Formula  System  Method  Remark  E_B(Hf 4f7/2) (adsorbate-free surface E_vac = 0, calibrated to one experimental line) [eV]
clean monoclinic HfO2(001) slab  surface Hf atom (bonded to 4 O, and to O of the adsorbate; 0.8 Å below the adsorbate-free surface's top heavy atom) beside intact adsorbed CO, surface coverage 0.95 nm⁻²  r2SCAN ΔSCF on r2SCAN+rVV10 geometries  its lab check passed, but had no case like this; the surface is metastable, as it has a lower form; its calibration, in a metal, may not carry over; a bond of the surface opens; less sure for a transition metal in a compound  22.19